Relaxed structures from a DFT study of interstitial O near the interface of Al2O3 on GaN(0001)

They can include metastable forms and reference structures, such as a clean host or a free molecule. Learned potentials proposed many of the starting structures, and made any amorphous part.

A periodic cell (Al52Ga75H4N75O80, charge -2), relaxed in r2SCAN:
286
Lattice="11.4785 0 0 -0.4415 11.47 0 -0.3313 -0.3754 23.6772" pbc="T T T"
N 3.48 0.926 0.02
N 5.654 3.263 0.025
N 11.009 4.813 0.044
N 8.797 2.465 0.111
N 2.566 4.026 0.113
N 7.923 5.516 0.052
N 7.023 8.562 0.143
N 3.939 9.385 0.136
N 0.838 10.155 0.118
N 6.584 0.189 0.222
N 0.384 1.716 0.202
N 4.798 6.277 0.184
N 1.728 7.093 0.239
N 10.119 7.857 0.236
N 9.209 10.892 0.263
Ga 5.214 1.506 0.693
Ga 2.202 2.218 0.724
Ga 10.529 3.053 0.73
Ga 7.421 3.754 0.677
Ga 8.35 0.738 0.828
Ga 4.355 4.489 0.761
Ga 1.252 5.272 0.771
Ga 9.651 6.026 0.752
Ga 6.606 6.763 0.762
Ga 3.529 7.601 0.789
Ga 0.394 8.39 0.823
Ga 5.705 9.833 0.778
Ga 2.618 10.658 0.753
Ga 10.994 11.385 0.823
Ga 8.745 9.084 0.853
N 5.226 1.46 2.684
N 2.147 2.221 2.694
N 10.542 2.998 2.702
N 7.44 3.744 2.683
N 4.343 4.506 2.727
N 1.261 5.288 2.728
N 9.659 6.039 2.723
N 6.569 6.804 2.727
N 3.473 7.586 2.74
N 5.683 9.873 2.734
N 2.586 10.646 2.721
N 8.325 0.706 2.765
N 0.391 8.358 2.763
N 8.765 9.107 2.787
N 10.983 11.406 2.76
Ga 5.681 3.235 3.336
Ga 7.886 5.52 3.337
Ga 4.797 6.294 3.343
Ga 6.546 0.196 3.359
Ga 3.47 0.959 3.355
Ga 0.385 1.73 3.365
Ga 8.772 2.499 3.359
Ga 2.579 4.001 3.355
Ga 10.978 4.771 3.368
Ga 1.709 7.066 3.376
Ga 10.097 7.821 3.373
Ga 6.99 8.589 3.378
Ga 3.91 9.376 3.362
Ga 0.834 10.139 3.396
Ga 9.21 10.899 3.391
N 6.543 0.194 5.316
N 3.448 0.956 5.317
N 0.373 1.714 5.325
N 8.773 2.48 5.324
N 5.668 3.237 5.3
N 2.562 3.998 5.316
N 10.968 4.759 5.323
N 7.874 5.531 5.292
N 4.781 6.304 5.299
N 1.688 7.059 5.327
N 10.084 7.824 5.326
N 6.983 8.605 5.327
N 3.89 9.376 5.314
N 0.81 10.13 5.343
N 9.208 10.899 5.338
Ga 7.435 3.752 5.939
Ga 4.334 4.515 5.923
Ga 9.636 6.031 5.943
Ga 6.553 6.808 5.931
Ga 3.458 7.586 5.936
Ga -0.066 -0.063 5.992
Ga 8.311 0.694 5.964
Ga 5.212 1.46 5.958
Ga 2.127 2.221 5.99
Ga 10.537 2.981 5.99
Ga 1.246 5.274 5.975
Ga 0.368 8.342 5.971
Ga 8.759 9.111 5.953
Ga 5.652 9.883 5.959
Ga 2.571 10.647 5.981
N -0.065 -0.072 7.947
N 8.304 0.677 7.919
N 5.188 1.457 7.907
N 7.431 3.748 7.885
N 4.317 4.522 7.866
N 1.227 5.268 7.935
N 9.622 6.017 7.883
N 6.55 6.821 7.873
N 3.443 7.592 7.876
N 0.355 8.336 7.92
N 8.756 9.116 7.894
N 5.628 9.891 7.907
N 2.549 10.649 7.931
N 2.107 2.217 7.954
N 10.542 2.966 7.955
Ga 8.753 2.464 8.534
Ga 5.648 3.251 8.495
Ga 7.857 5.54 8.54
Ga 4.772 6.314 8.481
Ga 1.693 7.063 8.537
Ga 10.05 7.797 8.521
Ga 6.975 8.622 8.503
Ga 6.522 0.203 8.57
Ga 3.43 0.952 8.613
Ga 2.572 4.001 8.568
Ga 10.926 4.772 8.595
Ga 3.86 9.368 8.565
Ga 0.8 10.111 8.608
Ga 9.211 10.889 8.586
Ga 0.366 1.678 8.669
N 5.646 3.27 10.41
N 4.765 6.331 10.394
N 10.013 7.764 10.434
N 6.962 8.658 10.428
N 6.494 0.23 10.523
N 8.754 2.459 10.465
N 2.587 4.012 10.527
N 7.821 5.544 10.487
N 1.702 7.046 10.478
N 3.826 9.369 10.512
N 9.231 10.884 10.537
N 3.392 0.958 10.572
N 10.893 4.774 10.569
N 0.804 10.055 10.565
N 0.357 1.634 10.682
Ga 7.411 3.738 11.021
Ga 10.486 2.954 11.14
Ga 4.38 4.569 11.073
Ga 1.23 5.285 11.081
Ga 6.495 6.853 11.051
Ga 3.459 7.56 11.134
Ga 0.307 8.241 11.085
Ga 8.745 9.095 11.054
Ga 5.616 9.895 11.084
Ga 8.296 0.674 11.168
Ga 5.164 1.534 11.167
Ga 2.124 2.267 11.28
Ga 9.536 6.058 11.292
Ga 2.528 10.641 11.251
Ga -0.503 11.243 11.385
H 8.366 0.657 12.702
O 7.361 3.383 12.848
O 6.469 7.325 12.814
O -0.021 7.76 12.812
O 4.883 1.981 12.911
O 4.78 4.762 12.894
O 1.149 5.257 12.915
O 3.718 7.328 12.946
O 8.933 8.926 12.879
O 5.259 9.854 12.888
O 1.794 2.694 13.097
O 10.374 3.102 13.053
O 8.911 6.084 13.092
O 2.547 10.943 13.142
O -0.201 10.608 13.193
Al 5.681 3.35 13.639
Al 8.005 7.632 13.663
Al 0.409 3.846 13.796
Al 5.149 8.206 13.833
Al 8.749 2.882 13.853
Al 4.141 10.741 13.95
Al 10.473 8.992 13.964
Al 3.857 5.85 14.087
Al 0.75 6.689 14.062
Al 1.594 -0.101 14.416
O 8.571 1.328 14.746
Al 2.674 2.744 14.65
O -0.401 5.33 14.78
Al 9.212 5.72 14.914
O 6.817 8.576 14.856
O 5.408 0.392 14.999
O 0.246 1.002 15.019
O 3.914 4.003 15.03
O 2.292 6.239 14.975
O 4.089 9.284 14.974
O 5.003 6.762 15.067
O 9.302 7.577 15.053
O 0.281 8.108 15.079
O 6.481 2.977 15.219
O 8.901 3.971 15.175
O 9.409 10.172 15.17
Al 10.055 0.438 15.346
O 2.947 1.143 15.253
O 1.146 3.381 15.451
Al 6.912 1.126 15.556
O 7.401 5.875 15.657
Al 7.897 9.565 15.903
O 1.319 10.437 15.856
Al 6.379 7.28 16.142
Al 7.393 4.177 16.296
Al 4.373 0.892 16.473
Al -0.226 4.89 16.536
Al 0.775 8.979 16.48
O 7.187 11.048 16.5
Al 0.486 1.917 16.632
Al 2.237 6.445 16.729
Al 3.821 9.149 16.677
Al 4.329 4.094 16.766
O 10.249 1.205 16.914
O 9.665 5.745 16.866
Al 9.498 7.535 17.045
O 2.34 8.193 17.085
O 7.847 8.236 17.107
O 6.074 1.407 17.165
O 3.814 2.486 17.301
O 5.153 8.036 17.348
O 5.919 4.546 17.417
O 0.666 6.105 17.354
O 10.675 8.885 17.352
O 3.88 10.776 17.422
O -0.287 3.404 17.491
O 3.282 5.299 17.552
O 8.434 3.737 17.767
Al 7.041 0.301 18.044
Al 9.515 2.379 18.016
O 1.346 1.524 18.205
Al 9.081 5.258 18.677
O 8.403 1.106 18.756
O 9.651 7.042 18.905
Al 3.439 2.447 19.026
Al 10.33 9.35 19.033
O 1.945 10.095 19.036
Al 5.087 7.662 19.082
Al 5.949 4.647 19.231
O 5.805 10.715 19.21
Al 1.538 0.126 19.33
Al 0.349 3.282 19.323
Al 3.784 10.599 19.316
O -0.59 11.018 19.331
O 2.178 3.698 19.372
O 8.704 10.079 19.354
O 10.47 2.134 19.538
O 10.715 4.805 19.521
Al 2.979 5.336 19.457
O 4.727 5.994 19.533
Al 9.82 0.442 19.647
Al -0.121 6.569 19.581
O 1.778 6.622 19.602
O 3.786 8.692 19.64
O 3.387 0.8 19.666
O 4.9 3.291 19.733
O 7.584 5.158 19.737
Al 1.925 8.438 19.7
O 0.111 8.382 19.788
Al 7.086 9.693 19.831
O 6.54 8.068 19.931
O 1.519 -0.056 21.3
O 0.592 3.494 21.316
O 3.892 10.66 21.315
O 9.336 0.598 21.406
O 6.763 2.057 21.405
O 3.102 5.119 21.368
O 10.871 6.315 21.454
O 1.928 8.709 21.536
Al 5.304 2.958 21.621
O 8.994 3.839 21.592
O 5.878 4.769 21.605
O 7.296 9.744 21.612
Al 3.196 0.545 21.708
O 3.5 2.35 21.657
Al 10.672 4.514 21.746
Al 7.671 5.133 21.657
O 8.106 6.927 21.721
O 10.17 9.29 21.711
O 4.887 7.646 21.803
Al 8.399 2.119 21.888
Al 2.268 3.641 21.898
Al 6.69 8.058 21.865
Al 3.649 8.997 21.902
Al 0.527 9.781 21.893
Al 4.544 5.901 21.986
Al 9.754 7.518 22.061
Al 8.826 10.451 22.114
H 6.277 -0.187 22.877
H 0.066 1.308 22.857
H 1.372 6.755 22.895

A periodic cell (Al52Ga75H4N75O80), relaxed in r2SCAN:
286
Lattice="11.4785 0 0 -0.4415 11.47 0 -0.3313 -0.3754 23.6772" pbc="T T T"
N 7.863 5.5 0.043
N 0.797 10.096 0.031
N 8.744 2.461 0.112
N 2.533 4.008 0.096
N 10.96 4.791 0.103
N 6.968 8.557 0.146
N 6.547 0.181 0.227
N 0.343 1.693 0.184
N 4.753 6.272 0.157
N 1.692 7.071 0.244
N 3.914 9.377 0.188
N 10.05 7.838 0.283
N 9.155 10.887 0.287
Ga 5.167 1.49 0.676
Ga 2.164 2.196 0.705
Ga 7.36 3.74 0.677
Ga 2.55 10.634 0.742
Ga 10.482 3.018 0.756
Ga 4.32 4.479 0.752
Ga 1.225 5.253 0.791
Ga 9.587 6.008 0.79
Ga 6.557 6.756 0.768
Ga 3.49 7.582 0.809
Ga 0.347 8.364 0.823
Ga 5.68 9.837 0.821
Ga 10.969 11.344 0.789
Ga 8.306 0.738 0.85
Ga 8.689 9.082 0.883
N 5.197 1.457 2.664
N 2.123 2.215 2.671
N 10.513 2.987 2.71
N 7.406 3.743 2.674
N 4.32 4.506 2.711
N 1.237 5.28 2.733
N 9.623 6.029 2.741
N 6.54 6.802 2.726
N 3.45 7.579 2.747
N 2.551 10.639 2.704
N 10.963 11.391 2.732
N 8.297 0.707 2.776
N 0.365 8.348 2.758
N 8.733 9.104 2.804
N 5.662 9.872 2.757
Ga 3.444 0.953 3.34
Ga 5.651 3.231 3.332
Ga 2.559 3.993 3.349
Ga 6.519 0.201 3.367
Ga 0.364 1.714 3.351
Ga 8.74 2.5 3.364
Ga 10.953 4.764 3.374
Ga 7.852 5.515 3.351
Ga 4.774 6.289 3.352
Ga 1.685 7.061 3.38
Ga 10.071 7.817 3.378
Ga 6.966 8.584 3.4
Ga 3.882 9.375 3.361
Ga 0.807 10.13 3.393
Ga 9.19 10.899 3.39
N 6.532 0.203 5.317
N 3.441 0.962 5.298
N 0.365 1.719 5.309
N 8.755 2.49 5.32
N 5.657 3.245 5.292
N 2.556 4.004 5.306
N 10.957 4.769 5.325
N 7.864 5.538 5.302
N 4.777 6.31 5.304
N 1.681 7.064 5.327
N 10.079 7.829 5.327
N 6.981 8.61 5.343
N 3.885 9.382 5.311
N 0.802 10.133 5.338
N 9.2 10.905 5.337
Ga 7.422 3.76 5.941
Ga 4.327 4.521 5.92
Ga 9.628 6.044 5.948
Ga 6.548 6.816 5.942
Ga 3.452 7.593 5.932
Ga -0.073 -0.055 5.979
Ga 8.303 0.703 5.957
Ga 5.201 1.47 5.95
Ga 2.122 2.228 5.969
Ga 10.524 2.986 5.968
Ga 1.241 5.279 5.967
Ga 0.362 8.345 5.968
Ga 8.763 9.115 5.959
Ga 5.649 9.891 5.958
Ga 2.567 10.656 5.964
N -0.057 -0.052 7.935
N 8.309 0.697 7.913
N 5.194 1.48 7.899
N 2.119 2.238 7.931
N 10.535 2.982 7.929
N 7.433 3.768 7.89
N 4.325 4.539 7.865
N 1.235 5.283 7.93
N 9.629 6.048 7.897
N 6.566 6.841 7.888
N 3.454 7.609 7.874
N 0.372 8.349 7.919
N 8.789 9.123 7.908
N 5.652 9.907 7.909
N 2.567 10.669 7.912
Ga 8.755 2.484 8.528
Ga 5.653 3.267 8.496
Ga 7.869 5.553 8.54
Ga 4.785 6.332 8.468
Ga 1.708 7.077 8.529
Ga 7.007 8.646 8.503
Ga 3.88 9.39 8.542
Ga 6.527 0.23 8.558
Ga 3.439 0.973 8.591
Ga 0.374 1.714 8.619
Ga 2.582 4.017 8.551
Ga 10.929 4.779 8.56
Ga 10.089 7.817 8.553
Ga 0.82 10.131 8.572
Ga 9.216 10.91 8.563
N 5.654 3.298 10.418
N 4.8 6.36 10.386
N 7.038 8.696 10.44
N 6.505 0.272 10.515
N 8.756 2.49 10.466
N 2.604 4.038 10.523
N 10.897 4.78 10.531
N 7.849 5.563 10.508
N 1.739 7.055 10.481
N 10.109 7.787 10.505
N 3.871 9.404 10.491
N 0.841 10.102 10.521
N 9.247 10.923 10.519
N 3.411 0.989 10.552
N 0.376 1.705 10.619
Ga 7.411 3.755 11.045
Ga 1.229 5.288 11.033
Ga 6.529 6.891 11.015
Ga 5.663 9.933 11.05
Ga 10.489 2.977 11.13
Ga 4.394 4.602 11.058
Ga 3.497 7.603 11.094
Ga 0.416 8.304 11.125
Ga 8.832 9.138 11.08
Ga -0.027 -0.122 11.241
Ga 8.305 0.706 11.154
Ga 5.169 1.568 11.173
Ga 2.142 2.289 11.246
Ga 9.573 6.056 11.24
Ga 2.565 10.669 11.209
H 8.365 0.701 12.691
O 6.586 7.363 12.788
O 4.839 2.012 12.927
O 7.336 3.43 12.885
O 4.756 4.812 12.892
O 0.946 5.213 12.858
O 3.848 7.442 12.898
O 9.181 8.947 12.932
O 5.387 9.908 12.874
O 0.498 8.105 12.959
O 1.816 2.638 13.089
O 10.367 3.057 13.063
O -0.172 10.89 13.05
O 2.621 10.931 13.105
O 9.074 6.178 13.152
Al 8.125 7.696 13.574
Al 5.61 3.381 13.712
Al 8.725 2.841 13.849
Al 0.425 3.747 13.824
Al 5.274 8.27 13.787
Al 10.782 9.381 13.94
Al 4.222 10.778 13.906
Al 3.909 5.998 13.982
Al 0.654 6.599 13.978
Al 1.637 -0.099 14.309
Al 2.749 2.613 14.62
O 8.601 1.292 14.747
O 2.282 6.271 14.808
O 7.027 8.542 14.842
O -0.409 5.21 14.859
Al 9.226 5.59 14.898
O 10.888 7.798 14.933
O 5.454 0.43 14.986
O 4.025 3.838 15
O 5.081 6.797 15.03
O 4.253 9.336 14.96
O 0.334 0.939 15.095
O 6.533 2.961 15.24
O 8.92 3.892 15.222
O 9.49 10.2 15.187
O 2.944 0.956 15.26
O 9.544 7.424 15.323
O 0.831 9.909 15.268
Al 10.107 0.472 15.363
O 1.253 3.289 15.442
Al 6.958 1.132 15.556
O 7.508 5.861 15.652
Al 8.012 9.577 15.947
Al 6.482 7.261 16.117
Al 7.411 4.141 16.339
Al 4.438 0.858 16.473
O 7.242 11.03 16.513
Al 0.556 1.958 16.638
Al -0.242 4.947 16.645
Al 2.283 6.463 16.571
Al 4.337 4.043 16.746
Al 3.992 9.111 16.651
O 2.458 8.208 16.85
O 10.295 1.285 16.899
Al 0.931 9.236 16.88
O 9.659 5.717 17.102
O 0.688 6.27 17.144
O 7.95 8.212 17.112
O 6.119 1.38 17.179
O 3.824 2.426 17.261
Al 9.585 7.503 17.27
O 5.277 8.011 17.322
O 5.916 4.547 17.412
O 3.908 10.741 17.407
O 3.24 5.271 17.456
O 10.749 8.863 17.466
O -0.191 3.444 17.555
O 8.433 3.7 17.82
Al 7.14 0.314 18.036
Al 9.563 2.387 18.037
O 1.479 1.399 18.104
O 1.536 9.895 18.492
O 8.46 1.129 18.768
Al 9.039 5.205 18.764
Al 3.302 2.343 18.952
O 9.699 7.204 19.095
Al 5.055 7.668 19.051
Al 1.516 0.008 19.228
Al 5.874 4.638 19.248
Al 10.285 9.313 19.162
O 5.879 10.75 19.203
O 2.102 3.676 19.319
Al 4.061 10.654 19.318
O -0.641 11.02 19.349
Al 0.285 3.405 19.424
Al 2.909 5.319 19.39
O 3.729 8.813 19.384
O 8.672 10.091 19.355
O 4.638 6.012 19.472
O 1.69 6.649 19.53
O 3.388 0.626 19.573
O 10.522 2.148 19.559
O 10.683 4.896 19.559
Al 1.935 8.457 19.65
Al 9.822 0.463 19.7
O 4.788 3.27 19.68
O 7.524 5.175 19.742
Al -0.171 6.638 19.829
O 6.488 8.073 19.924
Al 7.093 9.67 19.856
O 0.125 8.502 20.095
O 1.581 -0.257 21.146
O 0.544 3.566 21.335
O 3.035 5.109 21.313
O 3.974 10.631 21.3
O 9.288 0.606 21.428
O 6.72 2.08 21.351
O 5.797 4.764 21.537
O 2.049 8.679 21.471
O 3.406 2.281 21.565
Al 5.23 2.933 21.572
O 8.953 3.848 21.592
O 10.812 6.323 21.579
O 7.22 9.749 21.626
Al 3.171 0.461 21.682
Al 7.597 5.121 21.681
O 8.021 6.913 21.728
O 4.822 7.651 21.742
O 10.017 9.264 21.73
Al 0.48 9.603 21.765
Al 8.338 2.124 21.9
Al 2.235 3.626 21.895
Al 10.613 4.513 21.881
Al 6.627 8.059 21.884
Al 4.467 5.899 21.965
Al 3.671 9.021 22.012
Al 9.635 7.521 22.131
Al 8.743 10.461 22.15
H -0.002 1.3 22.84
H 6.252 -0.218 22.883
H 1.353 6.722 22.9
N 3.101 0.515 23.654
N 5.264 2.87 23.655

A periodic cell (Al52Ga75H4N75O80), relaxed in r2SCAN:
286
Lattice="11.4785 0 0 -0.4415 11.47 0 -0.3313 -0.3754 23.6772" pbc="T T T"
N 7.868 5.501 0.042
N 0.797 10.095 0.032
N 8.746 2.463 0.108
N 2.527 4.009 0.085
N 10.959 4.792 0.138
N 6.968 8.558 0.149
N 6.543 0.178 0.229
N 0.34 1.694 0.191
N 4.753 6.27 0.163
N 1.689 7.066 0.249
N 3.911 9.37 0.194
N 10.052 7.835 0.281
N 9.159 10.893 0.279
Ga 5.163 1.488 0.675
Ga 2.163 2.197 0.704
Ga 7.36 3.742 0.677
Ga 2.547 10.632 0.744
Ga 8.305 0.737 0.847
Ga 10.478 3.012 0.774
Ga 4.317 4.474 0.751
Ga 1.231 5.249 0.808
Ga 9.579 6.013 0.808
Ga 6.558 6.754 0.772
Ga 3.487 7.576 0.817
Ga 0.346 8.363 0.827
Ga 5.676 9.833 0.826
Ga 10.97 11.342 0.795
Ga 8.691 9.086 0.88
N 5.188 1.45 2.664
N 2.114 2.21 2.673
N 10.502 2.98 2.723
N 7.398 3.736 2.676
N 4.309 4.497 2.713
N 1.23 5.271 2.746
N 6.532 6.793 2.731
N 2.542 10.629 2.709
N 10.956 11.383 2.738
N 8.289 0.701 2.774
N 9.613 6.024 2.755
N 3.439 7.567 2.754
N 0.356 8.336 2.764
N 8.726 9.096 2.803
N 5.652 9.862 2.76
Ga 3.434 0.945 3.34
Ga 5.642 3.224 3.335
Ga 6.509 0.192 3.366
Ga 0.355 1.707 3.358
Ga 8.727 2.492 3.373
Ga 2.552 3.984 3.362
Ga 10.944 4.758 3.387
Ga 7.841 5.506 3.363
Ga 4.765 6.278 3.361
Ga 1.675 7.051 3.395
Ga 10.062 7.811 3.391
Ga 6.958 8.575 3.404
Ga 3.873 9.362 3.367
Ga 0.797 10.118 3.399
Ga 9.178 10.892 3.392
N 6.515 0.188 5.314
N 3.425 0.947 5.299
N 0.346 1.707 5.316
N 8.736 2.479 5.33
N 5.641 3.234 5.296
N 2.54 3.991 5.32
N 10.942 4.758 5.339
N 7.848 5.524 5.315
N 4.759 6.293 5.315
N 1.664 7.045 5.342
N 10.063 7.814 5.341
N 6.963 8.594 5.346
N 3.87 9.359 5.317
N 0.783 10.111 5.343
N 9.177 10.89 5.338
Ga 5.188 1.456 5.946
Ga 4.311 4.505 5.937
Ga 11.384 -0.073 5.975
Ga 8.281 0.689 5.962
Ga 2.104 2.21 5.974
Ga 10.504 2.976 5.981
Ga 7.402 3.748 5.959
Ga 1.223 5.263 5.992
Ga 9.611 6.028 5.969
Ga 6.53 6.801 5.955
Ga 3.431 7.571 5.952
Ga 0.347 8.322 5.989
Ga 8.742 9.099 5.967
Ga 5.633 9.878 5.962
Ga 2.551 10.635 5.958
N -0.089 -0.077 7.924
N 8.277 0.679 7.916
N 5.177 1.462 7.892
N 2.096 2.209 7.936
N 10.506 2.974 7.942
N 7.403 3.754 7.91
N 4.304 4.518 7.885
N 9.607 6.026 7.919
N 6.54 6.822 7.898
N 3.423 7.575 7.898
N 0.352 8.313 7.946
N 8.756 9.102 7.913
N 5.626 9.893 7.912
N 2.545 10.636 7.901
N 1.211 5.255 7.961
Ga 8.725 2.462 8.539
Ga 5.627 3.241 8.514
Ga 4.767 6.31 8.495
Ga 6.972 8.626 8.517
Ga 3.859 9.36 8.54
Ga 6.498 0.214 8.574
Ga 3.429 0.935 8.565
Ga 0.337 1.689 8.604
Ga 2.561 3.987 8.569
Ga 10.905 4.765 8.607
Ga 7.845 5.541 8.571
Ga 1.683 7.036 8.586
Ga 10.052 7.798 8.57
Ga 0.794 10.112 8.556
Ga 9.182 10.891 8.562
N 5.619 3.258 10.448
N 4.779 6.333 10.415
N 6.982 8.678 10.447
N 6.456 0.268 10.537
N 3.412 0.922 10.515
N 8.716 2.461 10.473
N 2.588 3.972 10.541
N 7.827 5.551 10.533
N 10.055 7.78 10.519
N 3.847 9.362 10.482
N 0.811 10.086 10.5
N 9.197 10.906 10.506
N 0.325 1.668 10.589
N 10.863 4.76 10.592
N 1.696 6.995 10.572
Ga 7.385 3.741 11.044
Ga 10.445 2.943 11.137
Ga 4.371 4.574 11.07
Ga 1.188 5.181 11.149
Ga 6.512 6.877 11.077
Ga 3.477 7.579 11.117
Ga 0.352 8.303 11.082
Ga 8.763 9.129 11.085
Ga 5.622 9.922 11.071
Ga -0.083 -0.163 11.23
Ga 8.264 0.683 11.182
Ga 5.108 1.55 11.203
Ga 2.114 2.18 11.159
Ga 2.546 10.613 11.184
Ga 9.558 6.057 11.325
H 8.301 0.607 12.716
O 6.588 7.401 12.836
O 7.278 3.338 12.863
O 1.129 4.418 12.915
O 4.82 4.83 12.894
O 3.87 7.486 12.92
O 9.049 8.996 12.921
O 5.336 9.974 12.889
O 1.88 1.914 13.026
O 4.625 2.091 13.003
O 0.149 6.852 12.957
O 0.312 8.309 13.015
O -0.266 10.804 13.029
O 10.322 2.818 13.061
O 2.587 10.802 13.064
O 8.962 6.113 13.153
Al 8.148 7.682 13.679
Al 0.516 2.834 13.82
Al 5.626 3.396 13.762
Al 5.307 8.357 13.815
Al 8.681 2.884 13.882
Al 4.056 6.045 13.953
Al 10.52 9.37 14.037
Al 4.151 10.815 13.961
Al 0.93 5.718 14.05
Al 1.578 -0.135 14.166
Al 3.088 2.35 14.353
O 8.583 1.346 14.79
O 2.465 6.056 14.815
O 0.237 1.117 14.858
Al 9.344 5.728 14.914
O 6.966 8.625 14.863
O 5.481 0.487 14.979
O 4.173 3.688 14.987
O -0.376 5.133 15.006
O 4.272 9.385 14.999
O 5.099 6.858 15.075
O 9.637 7.65 15.091
O 3.02 0.736 15.217
O 6.622 2.982 15.244
O 8.913 4.013 15.163
O 9.414 10.314 15.204
O 1.558 3.078 15.308
O 0.656 9.923 15.253
Al 10.08 0.571 15.357
Al 6.962 1.181 15.601
O 7.519 5.948 15.682
Al 7.945 9.66 15.94
Al 6.504 7.327 16.143
Al 7.457 4.223 16.303
Al 4.453 0.832 16.506
Al 2.376 6.486 16.547
Al 0.709 2.029 16.608
O 7.214 11.097 16.553
Al 4.339 3.989 16.728
Al 4.044 9.137 16.681
Al -0.236 5.072 16.755
O 2.514 8.242 16.773
O 10.416 1.366 16.873
Al 0.971 9.252 16.853
O 9.665 5.862 17.012
O 0.74 6.431 17.039
Al 9.62 7.644 16.995
O 7.971 8.308 17.095
O 6.107 1.423 17.215
O 3.815 2.389 17.274
O 5.926 4.521 17.392
O 5.308 8.039 17.363
O 10.784 8.922 17.414
O 0.004 3.513 17.501
O 3.247 5.243 17.453
O 3.959 10.744 17.458
O 8.535 3.799 17.772
Al 9.608 2.438 18.006
Al 7.138 0.375 18.08
O 1.537 1.357 18.064
O 1.572 9.882 18.475
O 8.509 1.185 18.731
Al 9.044 5.37 18.708
Al 3.329 2.332 18.97
O 9.709 7.279 19.036
Al 5.071 7.675 19.081
Al 10.263 9.282 19.116
Al 1.528 -0.009 19.207
Al 5.894 4.639 19.212
O 5.902 10.801 19.253
O -0.627 11.009 19.317
Al 0.312 3.473 19.402
O 2.135 3.666 19.351
O 10.728 4.98 19.39
Al 2.932 5.322 19.386
O 3.744 8.816 19.407
O 8.68 10.13 19.354
Al 4.087 10.659 19.357
O 10.58 2.19 19.51
O 4.657 6.012 19.46
O 1.7 6.654 19.501
O 3.403 0.621 19.604
Al 9.863 0.491 19.671
O 4.814 3.272 19.682
O 7.538 5.208 19.713
Al 1.945 8.46 19.65
Al -0.176 6.68 19.801
O 6.504 8.098 19.939
Al 7.112 9.693 19.863
O 0.133 8.519 20.08
O 1.583 -0.261 21.139
O 6.738 2.092 21.345
O 0.535 3.641 21.314
O 3.05 5.128 21.31
O 3.981 10.626 21.323
O 9.321 0.632 21.406
O 5.813 4.771 21.54
O 10.784 6.31 21.542
O 2.047 8.671 21.474
O 3.409 2.291 21.565
Al 5.244 2.942 21.567
O 8.974 3.864 21.581
O 7.241 9.764 21.635
Al 3.17 0.465 21.678
Al 7.607 5.133 21.662
O 8.022 6.922 21.728
O 4.831 7.652 21.742
O 10.028 9.265 21.734
Al 0.479 9.604 21.757
Al 8.355 2.136 21.896
Al 2.237 3.643 21.875
Al 10.612 4.526 21.944
Al 6.635 8.074 21.889
Al 4.483 5.901 21.974
Al 3.668 9.013 22.02
Al 9.635 7.526 22.128
Al 8.767 10.48 22.137
H -0.013 1.297 22.846
H 6.247 -0.226 22.885
H 1.356 6.715 22.906
N 3.097 0.515 23.654
N 5.266 2.869 23.653
